Calculated properties

According to r²SCAN, HfPtNiIn intermetallic in #216 has a computed band gap of 0.00 eV.

According to DD-r2SCANH, rhombohedral perovskite LaGaO3 has a computed band gap of 6.45 eV. Experiment gives LaGaO3 (orthorhombic perovskite, Pnma) a band gap of 4.4 eV.

According to HSE, Ga2AsSb in I-42d has a computed band gap of 0.95 eV. Measurements on GaAs0.5Sb0.5 (alloy, F-43m) find a band gap of 0.81 eV.

According to GGA-PBEsol, a (110) film of Hf4C3N (about 11 Å thick ({100} on the underlying cubic axes), with Si for the outermost C) has a computed band gap of 0.00 eV.

According to HSE, the (101) face of PdAuAl4 intermetallic in #123 (3.4 Å film) has a computed band gap of 0.00 eV.

According to HSE, the (11-20) surface of RuCo2Ni in P-6m2 (5.1 Å film) has a computed band gap of 0.00 eV.

At the SCAN level, HfTi3Ni2Si4 in Amm2 shows a computed band gap of 0.00 eV.

According to LDA, the (001) surface of TlO4Br in Pnma (11.4 Å film) has a computed band gap of 3.16 eV.